Computed values

HgCd2SSe2 (space group Cm)
functional: HSE06
atomic volume: 27.9 A^3/atom

SrAu2Ga2 (space group P4/nmm), at 4 GPa
functional: HSE06
atomic volume: 20.6 A^3/atom

Ta2MoAl8Ni (space group P3m1)
functional: PET-OMat-S (machine-learned potential)
atomic volume: 15.2 A^3/atom

YGaBr6 (space group Fm-3m)
functional: r2SCAN
atomic volume: 37.4 A^3/atom

PdNiInSn (space group P4mm), under uniaxial strain of -2.4% in the [001] direction
functional: PBEsol
atomic volume: 17.2 A^3/atom

FeCo8 (space group I4/mmm), +0.8% uniaxial strain along [100]
functional: PET-OMat-S (machine-learned potential)
atomic volume: 11.0 A^3/atom

CsRbPtH4 (space group I-4m2)
functional: r2SCAN
atomic volume: 22.7 A^3/atom

Cu2Ag6In (space group Immm)
functional: r2SCAN
atomic volume: 16.5 A^3/atom